DFT results

* SSeSi (space group Cc, #9): DFT-HSE06 highest phonon frequency at q = 0 for the cell used in the calculation 531.5 cm-1
* IrP2RhS2 (space group P2_1, #4): DFT-HSE06 highest phonon frequency at q = 0 for the cell used in the calculation 492.5 cm-1, ΔH_mix relative to IrPS (P213) and RhPS (P213) -0.625 meV/atom
* Nb2RuZn (space group P4/mmm, #123): PET-OMAD-S (machine-learned potential) highest phonon frequency at q = 0 for the cell used in the calculation 224.1 cm-1
* Au2TeY2 (space group Amm2, #38): MACE-MPA-0 (machine-learned potential) highest phonon frequency at q = 0 for the cell used in the calculation 170.2 cm-1
* Al6C3S2Te (space group C2, #5): DFT-PBEsol highest phonon frequency at q = 0 for the cell used in the calculation 691.1 cm-1, ΔH_mix relative to Al2CS (P-4m2) and Al2CTe (P-4m2) 29.35 meV/atom
* Cs2TlTaSe4 (space group I-42m): DFT-HSE06 highest phonon frequency at q = 0 for the cell used in the calculation 275.6 cm-1
* CrRh2Sn (space group I4/mmm, #139), -2% uniaxial strain along [110]: SevenNet-l3i5 (machine-learned potential) highest phonon frequency at q = 0 for the cell used in the calculation 235.3 cm-1, E_strained − E_unstrained 2.807 meV/atom, uniaxial stress σ (positive in tension) -3.112 GPa
* PtCu3 (space group Pm-3m): MACE-MPA-0 (machine-learned potential) highest phonon frequency at q = 0 for the cell used in the calculation 228.4 cm-1
* C2CaN2Se2 (space group C2/c, #15): MACE-MPA-0+D3(BJ) (machine-learned potential) highest phonon frequency at q = 0 for the cell used in the calculation 2041 cm-1
* Co2CuO4Sr (space group P4/mmm, #123): DFT-HSE06 (remark: doubtful: the cell isn't fully relaxed) highest phonon frequency at q = 0 for the cell used in the calculation 686.1 cm-1, maximum local spin moment 2.649 μ_B
* Br5ClHg4I2 (space group Fmm2, #42): r2SCAN+D3(BJ) highest phonon frequency at q = 0 for the cell used in the calculation 228.2 cm-1
* As2Be2GeP2Sn (space group C2, #5): DFT-HSE06 highest phonon frequency at q = 0 for the cell used in the calculation 580.9 cm-1, ΔH_mix relative to BeSnPAs (I212121) and BeGePAs (I212121) 10.94 meV/atom
* BaSnO3 (space group R-3c): DFT-PBEsol (remark: doubtful: the cell may not be fully relaxed) highest phonon frequency at q = 0 for the cell used in the calculation 742.8 cm-1
* Sr2Ga2Al2TeS7 (space group Cm): DFT-r2SCAN highest phonon frequency at q = 0 for the cell used in the calculation 465.1 cm-1, ΔH_mix relative to SrGaAlTe4 (P4/nbm) and SrGaAlS4 (P4/nbm) 22.19 meV/atom
* AcBrSe (space group P4/nmm, #129): DFT-PBEsol highest phonon frequency at q = 0 for the cell used in the calculation 178.3 cm-1
* BaCdO2 (space group P3121): DFT-r2SCAN highest phonon frequency at q = 0 for the cell used in the calculation 551.4 cm-1
* C3Pb2Sn3 (space group R3m, #160): PET-MAD-S 1.6 (machine-learned potential) highest phonon frequency at q = 0 for the cell used in the calculation 1434 cm-1
* Au4Cr (space group C2/m, #12), +4.5% biaxial strain in the (001) plane, other dimensions held: SevenNet-l3i5 (machine-learned potential) highest phonon frequency at q = 0 for the cell used in the calculation 116.2 cm-1
* Br4FeNa2 (space group Cmmm, #65): SevenNet-0 (machine-learned potential) highest phonon frequency at q = 0 for the cell used in the calculation 184.6 cm-1
* In2Se5S (space group P1): r2SCAN+D3(BJ) highest phonon frequency at q = 0 for the cell used in the calculation 298.2 cm-1, ΔH_mix relative to InSe3 (P1) and InS3 (P1) -4.842 meV/atom
* AlSe2 (space group P-1, #2): DFT (LDA) highest phonon frequency at q = 0 for the cell used in the calculation 453.9 cm-1
* BaO6SrTi2 (space group Fm-3m, #225): rigid-ion Morse (force field) highest phonon frequency at q = 0 for the cell used in the calculation 812.2 cm-1
* Ag3Li3O8Sb2 (space group R3, #146): DFT-PBEsol highest phonon frequency at q = 0 for the cell used in the calculation 689.2 cm-1
* F2H4K2MgZn (space group I4/mmm, #139): DFT-HSE06 highest phonon frequency at q = 0 for the cell used in the calculation 1487 cm-1